According to AM05, the (11-20) surface of double perovskite La2FeCoO6 (R-3) (8.2 Å film) has a magnetic moment of 0.59 μB/atom.
According to DFT-r2SCAN, Cu2 O3 Sr1 (P2/m) has an average volume per atom of 13.3 Å^3/atom.
According to DFT-r2SCAN, Al3InN4 (Amm2) has a density of 4.323 g cm⁻³, a nearest-neighbor distance averaged over all atoms of 1.901 Å, a unit-cell parameter a of 3.189 Å, a cell parameter along the b axis of 7.610 Å, a c of 7.970 Å and an average distance between Al and its 4 nearest neighbours of 1.913 Å.
At the SevenNet-l3i5 (machine-learned potential) level, Ir3 Pd1 Yb2 (R-3m) shows an average volume per atom of 18.1 Å^3/atom.
At the DFT-r2SCAN level, Na substituting for W in WP2 (Cmc21) (1 in 12) shows a ΔE_sub of 2.86 eV.
According to LAK, a neutral Y vacancy defect (Va(Y)) in scheelite-type yttrium orthovanadate (24-atom cell) has a net μ_spin per cell of 3 μ_B and a highest spin moment of any atom of 0.436 μ_B.
According to SOGGA, La3NPBi (P21/m) has a DOS within ~0.4 eV of EF of 0.171 states/eV per atom.
At the DFT-r2SCAN level, Hg substituting for Au (HgAu) in Au1 Rb3 Sn4 (Pmmn) (1 in 4) (remark: doubtful) shows a calculated widest gap in the density of states around EF of 0.445 eV.
According to DFT-r2SCAN, the (11-20) surface of Se1 Sn3 Te2 (P-3m1) (8.7 Å film) has a VBM depth below vacuum of 4.69 eV.
According to DFT-HSE06, Cu1 Ta1 Zn2 (P4/mmm) has a calculated energy band gap of 0.00 eV.
At the DFT-HSE06 level, the (010) surface of Bi7 La3 (Cmmm) (13.1 Å film) shows a work function φ of 3.49 eV.
According to DFT-r2SCAN, a neutral P vacancy defect (VP) (site 1 of 2) in P3 S4 Y8 (C2/m) (30-atom cell) has a DOS within ~0.4 eV of EF of 0.405 states/eV per atom.
According to DFT-HSE06, a neutral As vacancy defect (VAs) (site 1 of 6) in As6 Ga7 In1 P2 (P1) (32-atom cell) has a calculated ε(lowest unoccupied) − ε(highest occupied) of 0.000 eV.
At the WC level, the (100) surface of Ag3 Cl4 Li1 (I-42m) (8.7 Å film) (remark: doubtful: it includes the strain energy of another functional's geometry) shows a surface formation energy of 0.31 J m-2.
According to DFT-r2SCAN, the (010) surface of HfSb2 (Pnnm) (3.7 Å film) has a work function φ of 4.12 eV.
At the DFT-r2SCAN level, V substituting for Hf in Hf2S (P63/mmc) (1 in 16) shows a DOS within ~0.4 eV of EF of 0.407 states/eV per atom, a DOS spin polarization near EF of 15.33 %, a net μ_spin per cell of 2.155 μ_B and a highest spin moment of any atom of 2.077 μ_B.